Calculated properties

* GaN(0001) with an overlayer of Al2O3, Al atom (bonded to 1 H at 1.61 Å and 4 O at 1.83 to 1.99 Å; bonded to the added H; 4.7 Å into the amorphous Al2O3 from the interface at the Ga face (0001) of GaN) at interstitial H (charge -1; 4.2 Å into the amorphous Al2O3 from the interface at the Ga face (0001) of GaN) in a stack: r²SCAN ΔSCF on HSE06 geometries (remark: atoms' shifts narrowly missed their lab check; one small model of the interface; the glass has partly ordered; the frozen core made Al's shifts 12% off in test molecules) Al 2p core-level shift relative to the same atom in the defect-free structure -1.41 eV
* non-crystalline ZrO2 layer over a non-crystalline Al2O3 underlayer, Al atom (bonded to 4 O at 1.75 to 1.77 Å; 2.2 Å from the defect's centre; 3.2 Å into the amorphous Al2O3 from the interface) at an O vacancy (charge +2; 1.1 Å into the amorphous Al2O3 from the interface) in a stack: PBEsol ΔSCF on HSE06 geometries (remark: atoms' shifts narrowly missed their lab check; one small model of the interface; the frozen core made Al's shifts 12% off in test molecules) Al 2p core-level shift relative to the same atom in the defect-free structure 0.85 eV, initial-state contribution to the Al 2p core-level shift relative to the same atom without the defect 0.75 eV, final-state (screening) contribution to the Al 2p binding energy shift relative to the same atom in the defect-free structure 0.10 eV